DFT results

cubic WCo2 (Fd-3m, no. 227) by DFT (PBEsol) (remark: without LO-TO splitting) -> highest phonon wavenumber at q = 0 (without LO–TO splitting) 431 1/cm
tetragonal Sc2Au2CdCu (I4/mmm, no. 139) by PET-MAD-S 1.6 (machine-learned potential) (remark: without LO-TO splitting) -> highest phonon wavenumber at q = 0 (without LO–TO splitting) 250 1/cm
tetragonal VIr2Rh (P4/mmm, no. 123), +2% biaxial strain in the (110) plane by HSE06 hybrid DFT (remark: without LO-TO splitting) -> highest phonon wavenumber at q = 0 (without LO–TO splitting) 219 1/cm
tetragonal Mg2Y6Ga3Si (I4mm, no. 107), -1.6% biaxial strain in the (001) plane by r2SCAN meta-GGA (remark: without LO-TO splitting) -> highest phonon wavenumber at q = 0 (without LO–TO splitting) 244 1/cm